- NaAg2CoF6 (Fm-3m), temperature: 300: PET-OMat, anharmonic (SCPH) (on a structure that the potential relaxed and DFT didn't) static frequency of the softest supercell mode at 300 K from SCPH with an MLIP -58 1/cm, static frequency of the softest cell-doubling mode at 300 K (SCPH, machine-learned potential) -58 1/cm, anharmonicity metric σA (MLFF-based SCPH, T = 300 K) 0.64
- molybdomenite (PbSeO3): HSE06 hybrid DFT calculated minimum direct band gap 4.01 eV; vs lab value: band gap = 3.17 eV